Sn3Pb2SeTe4 [C2/m] / GAM / energy of mixing from Pb5SeTe4 and Sn5SeTe4 in the C2/m structure 2.618 meV/atom